Al interface diffusion at the Mo(110) ∥ TiN(111) CSL interface (Ti termination) (14:13 heterointerface supercell, azimuthal angle 0.8°, misfit strain of 0.2% and -2.7% accommodated in TiN) was studied in r2SCAN (remark: this method missed its lab check; an idealized interface), where its segregation energy from the energetically most favorable site in bulk molybdenum (negative if exothermic) equals -0.13 eV.

Within RPBE, H diffusion along the coincidence interface of Mo(110) with Si-terminated 3C-SiC(111) (6:5 heterointerface supercell, azimuthal angle 19.5°, misfit strain of 2.3% and 0.2% accommodated in SiC) (remark: the same calculation in r2SCAN missed its lab check; an idealized interface) is found to have a segregation energy from the energetically most favorable site in bulk molybdenum (negative if exothermic) of -0.71 eV.

P diffusion along the Σ9 (114)[1-10] STGB in bcc Mo was studied in PBEsol (remark: the same calculation in r2SCAN missed its lab check), where its segregation energy from the energetically most favorable site in bulk molybdenum (negative if exothermic) equals -1.97 eV.